* monoclinic W3TaS2Se6 (No. 6): HISS near-Fermi-level density of states (DOS, window half-width ≈ 0.4 eV) 0.169 states/eV per atom